Calculated properties

Calculations on aluminum atom replacing nickel at the Σ3 [1-10](112) symmetric tilt grain boundary in NiAl of CsCl type (substituting on the most open Ni site, one antisite atom per 0.80 nm²) with DFT (r2SCAN) (remark: not checked against measurements) yield an impurity segregation energy with respect to a substitutional lattice site in bulk NiAl (negative if bound) of -0.21 eV.